Calculated properties

formula & space group & theory & remark & formation energy referenced to the P2 phases of Zn₂SeTe and Zn₂SeS [meV/atom] \\
\hline
Zn₆Se₃TeS₂ & P2 & PBE+D3(BJ) & doubtful: it includes the strain energy of another functional's geometry & 14.28 \\